Computed values

[PET-MAD-S 1.6 (machine-learned potential)] Si2CGe [R3m], (11-20) surface, 10.0 Å film: surface energy = 0.55 J/m^2